DFT results

cubic BN, complex formed by Mg on the B site and Si on the B site, charge +1, spin 1/2, about Cs symmetry, nucleus: B with 4 N at 1.54 to 1.56 Å, 1.54 Å from the atom with the most spin / HSE06 hybrid DFT (remark: in a test radical the isotropic part was over 25% off the all-electron value) / smallest-magnitude principal value of the ¹¹B hyperfine tensor -15.6 MHz / middle ¹¹B hyperfine tensor eigenvalue (ordered by magnitude) -19.0 MHz / largest-magnitude principal value of the ¹¹B hyperfine tensor -22.1 MHz / core contribution to A_iso(¹¹B) 1.08 MHz
3C-SiC (space group F-43m), Al on Si's site next to B on Si's site, 3C polytype, charge -1, spin 1/2, about Cs symmetry, nucleus: B with 4 C at 1.69 to 1.86 Å, part of the defect, 1.69 Å from the atom with the most spin / HSE06 hybrid DFT (remark: in a test radical the isotropic part was over 25% off the all-electron value) / smallest-magnitude principal value of the ¹¹B hyperfine tensor -16.3 MHz / middle ¹¹B hyperfine tensor eigenvalue (ordered by magnitude) -22.0 MHz / largest-magnitude principal value of the ¹¹B hyperfine tensor -24.1 MHz / core contribution to A_iso(¹¹B) -0.81 MHz